Ta(CH₃O)(CH₃)₂Cl₂ + CH₃OH → Ta(CH₃O)₂(CH₃)Cl₂ + CH₄ (gas-phase protonolysis) / transition-state theory with Eckart tunneling on ωB97M-V//ωB97X-D3(BJ) (remark: this method missed its lab check on rates) / log10 of the high-pressure-limit rate constant (cm³ molecule⁻¹ s⁻¹) at 100 °C: -17.6 / log10 of the high-pressure-limit rate constant (cm³ molecule⁻¹ s⁻¹) at 200 °C: -17.2 / log10 of the high-pressure-limit rate constant (cm³ molecule⁻¹ s⁻¹) at 300 °C: -16.8 / log10 of the high-pressure-limit rate constant (cm³ molecule⁻¹ s⁻¹) at 400 °C: -16.5
Rh(CH₂CHCH₂)(CO)₂ + CH₃CH₂OH → Rh(CH₃CH₂O)(CO)₂ + CH₃CHCH₂ (gas-phase protonolysis) / transition-state theory with Eckart tunneling on PBE0-D3(BJ)//ωB97X-D3(BJ) (remark: the same calculation in ωB97M-V missed its lab check on rates) / log10 of the high-pressure-limit rate constant (cm³ molecule⁻¹ s⁻¹) at 100 °C: -21.8 / log10 of the high-pressure-limit rate constant (cm³ molecule⁻¹ s⁻¹) at 200 °C: -20.4 / log10 of the high-pressure-limit rate constant (cm³ molecule⁻¹ s⁻¹) at 300 °C: -19.5 / log10 of the high-pressure-limit rate constant (cm³ molecule⁻¹ s⁻¹) at 400 °C: -18.8